- Cu₂Pt (Cmcm): r²SCAN+SOC density of states within about 0.2 eV of the Fermi level 0.308 states/eV per atom
- Cd₃Hg₂Zn₂Se₇ (R3m): HISS calculated smallest direct gap 1.176 eV
- BaMg₂P₂O₈ (P-3): r²SCAN volume 15.3 Å³/atom
- CdSnPAs (Cc): HSE density 5.204 g/cm³, mean distance to the nearest neighbour 2.560 Å, lattice constant a 8.540 Å, lattice constant b 8.543 Å, lattice constant c 7.258 Å, β of the conventional cell 125.7 °
- Ti₃Nb₃Si₄ (Amm2): r²SCAN volume 15.5 Å³/atom
- CsRb₃K₂As₂ (P3m1), uniaxial strain ∥ [0001]: +2%: SevenNet-0 (machine-learned potential) (remark: without LO-TO splitting) highest zone-center phonon frequency 96 cm-1
- KNaTeBr₄Cl₂ (C2): DFT-LDA (remark: doubtful: it relaxed to a cell whose proportions differ from the given one's by over 8%) calculated smallest direct gap 2.363 eV
- ScSbO₄ (Cmmm), uniaxial ε_[010] = +1.6%, ε_⊥ = 0: RS-DDH calculated smallest direct gap 3.848 eV
- ZnHfN₂ (R-3m): PBE0-1/3 calculated smallest direct gap 4.608 eV
- TiRh₄Zn₂Al (P4/mmm): HSE (remark: doubtful: it includes the strain energy of another functional's geometry) formation energy -1.03 eV/atom
- Hf2TiN3 (I4/mmm): OFR2 density of states within about 0.2 eV of the Fermi level 0.328 states/eV per atom
- LaSc3S4 (Pm-3m), +1.5% biaxial strain in the (001) plane, other dimensions held: HSE12 (remark: without LO-TO splitting) highest zone-center phonon frequency 389 cm-1
- HgMn₄S₂Te₃ (R3m): MACE-MPA-0 (machine-learned potential) (remark: not the ground state) bulk modulus 37 GPa
- RbLiZrF₆ (P312), in the RbLiTiF₆ lattice: HSE calculated smallest direct gap 9.519 eV
- ScAl5N6 (P-4m2), +1.6% biaxial strain in the (110) plane: PET-MAD-S 1.6 (machine-learned potential) mean lattice thermal conductivity at 300 K 105.2 W/(m K), lattice thermal conductivity across the c axis at 300 K 128.8 W/(m K), lattice thermal conductivity along the c axis at 300 K 58.04 W/(m K), mean lattice thermal conductivity at 300 K with a single isotope of each element 105.3 W/(m K)
- Sc₃Ru₂Au (Cmmm): r²SCAN+rVV10 volume 16.9 Å³/atom